First-principles data

compound  method  remark  static dielectric constant
amorphous Sb5Se82S13  DFT-r2SCAN  a learned potential made the glass  8.31
glassy SiYLiOx (Si:Y:Li = 50:40:10)  DFT-r2SCAN  a learned potential made the glass  9.23
glassy B₀.₃₄₂C₀.₆₅₈:H (27 at.% H, 2.213 g/cc)  DFT-r2SCAN  a learned potential made the glass  11.3
glassy silicon boron titanium oxide (B/(Si+B+Ti) = 0.16, Ti/(Si+B+Ti) = 0.05)  DFT-r2SCAN  a learned potential made the glass  4.07
glassy Al-Hf-Zr-O-N (cation ratio Al:Hf:Zr = 43:29:28, N/(N+O) = 0.08)  DFT-r2SCAN  a learned potential made the glass  16.9
glassy Hf-Y-O-N (cation ratio Hf:Y = 68:32, N/(N+O) = 0.1)  DFT-r2SCAN  a learned potential made the glass  20.6
glassy Ge–As–Se (25 at.% Ge, 44 at.% As and 31 at.% Se)  DFT-r2SCAN  a learned potential made the glass  13.7
amorphous Sn72Zr28 oxide  DFT-r2SCAN  a learned potential made the glass  16.2
glassy AlSiZrOx (Al:Si:Zr = 62:32:6)  DFT-r2SCAN  a learned potential made the glass  7.04
glassy TiLaNbOx (Ti:La:Nb = 68:18:14)  DFT-r2SCAN  a learned potential made the glass  28.3
glassy InSbSe (atomic ratio In:Sb:Se = 10:20:70)  DFT-r2SCAN  a learned potential made the glass  23.4
glassy Hf-Si-O-N (cation ratio Hf:Si = 76:24, N/(N+O) = 0.23)  DFT-r2SCAN  a learned potential made the glass  16.0